DFT results

[rVV10] Ti4AuSnC2 (space group P-6m2): volume = 14.8 Å³ per atom
[r2SCAN-L] TiNiGe (space group P-62m): volume = 13.9 Å³ per atom